formula & system & functional & remark & ΔE$_{diss}$(0 K) [eV] \\
\hline
gas-phase dissociation GaCl(NEtMe) → Ga(NEtMe) + Cl & - & ωB97M-V//ωB97X-D3(BJ) & not checked against measurements & 2.43 \\
F atom loss from gaseous SnF$_4$ to form SnF$_3$ & - & B2GP-PLYP-D3(BJ)//ωB97X-D3(BJ) & not checked against measurements & 4.50 \\
the gas-phase dissociation HiPr-fmd → CH3CHNCHNHCH(CH3)2 + CH3 & parent molecule: N,N'-diisopropylformamidine & PBE0-D3(BJ)//ωB97X-D3(BJ) & not checked against measurements & 3.08 \\
the gas-phase dissociation InMe(OAc) → InMe + OAc & - & ωB97M-V//ωB97X-D3(BJ) & not checked against measurements & 2.96 \\
the gas-phase dissociation LaCl2I → LaClI + Cl & - & ωB97M-V//ωB97X-D3(BJ) & not checked against measurements & 5.39 \\
gas-phase dissociation ZrF4(thf) → ZrF3(thf) + F & thf: tetrahydrofuran & PBE0-D3(BJ)//ωB97X-D3(BJ) & not checked against measurements & 6.61 \\
gas-phase dissociation Si(nBu)Cl2 → SiCl2 + nBu & - & CCSD(T)//ωB97X-D3(BJ) & not checked against measurements & 1.91 \\
F atom loss from gaseous CF$_2$Cl$_2$ to form CFCl$_2$ & - & PBE0-D3(BJ)//ωB97X-D3(BJ) & not checked against measurements & 4.73 \\
F atom loss from gaseous NiF$_3$ to form NiF$_2$ & - & B2GP-PLYP-D3(BJ)//ωB97X-D3(BJ) & not checked against measurements; an electronic state is unsure & 1.59 \\
loss of OH from RuO$_2$(OH) to give RuO$_2$ in the gas phase & - & B2GP-PLYP-D3(BJ)//ωB97X-D3(BJ) & not checked against measurements & 3.33 \\
the gas-phase dissociation TiCpCl3 → TiCl3 + Cp & - & r2SCAN-D4//ωB97X-D3(BJ) & not checked against measurements & 3.21 \\
F atom loss from gaseous RhOF to form RhO & - & ωB97M-V//ωB97X-D3(BJ) & not checked against measurements & 4.12 \\
gas-phase dissociation ZrCl3(OEt) → ZrCl2(OEt) + Cl & - & r2SCAN-D4//ωB97X-D3(BJ) & not checked against measurements & 5.03 \\
F atom loss from gaseous CH$_2$FCH$_2$F to form CH$_2$FCH$_2$ & parent molecule: 1,2-difluoroethane & PBE0-D3(BJ)//ωB97X-D3(BJ) & not checked against measurements & 4.65 \\
gas-phase dissociation ZrCl(OMe)3 → ZrCl(OMe)2 + OCH3 & - & B2GP-PLYP-D3(BJ)//ωB97X-D3(BJ) & not checked against measurements & 4.97 \\
gas-phase dissociation Si(O)HMe → Si(O)Me + H & - & CCSD(T)//ωB97X-D3(BJ) & not checked against measurements & 3.59 \\
the gas-phase dissociation HfCl(OMe) → Hf(OMe) + Cl & - & r2SCAN-D4//ωB97X-D3(BJ) & not checked against measurements; the spin-orbit correction may lower a closed shell slightly too much & 5.27 \\
reaction Ir(NH$_3$)(g) → Ir(g) + NH$_3$(g) & - & ωB97M-V//ωB97X-D3(BJ) & not checked against measurements & 0.99 \\
the gas-phase dissociation RuHF2 → RuF2 + H & - & ωB97M-V//ωB97X-D3(BJ) & not checked against measurements & 2.31 \\
gas-phase dissociation In(O)Me → InMe + O & - & CCSD(T)//ωB97X-D3(BJ) & not checked against measurements & 3.45 \\
gas-phase dissociation ZnMe(SiH3) → Zn(SiH3) + CH3 & - & CCSD(T)//ωB97X-D3(BJ) & not checked against measurements & 3.12 \\
the gas-phase dissociation C6F5 → C6F4 (SMILES Fc1c#cc(F)c(F)c1F) + F & parent molecule: pentafluorophenyl radical & PBE0-D3(BJ)//ωB97X-D3(BJ) & not checked against measurements & 4.08 \\
dissociation of RuF₃Cl into RuF₂Cl and F in the gas phase & - & B2GP-PLYP-D3(BJ)//ωB97X-D3(BJ) & not checked against measurements; a ground state's spin is unsure & 3.13 \\
gas-phase dissociation tBu → CMe2 + CH3 & parent molecule: tert-butyl radical & B2GP-PLYP-D3(BJ)//ωB97X-D3(BJ) & not checked against measurements; a ground state's spin is unsure & 4.03 \\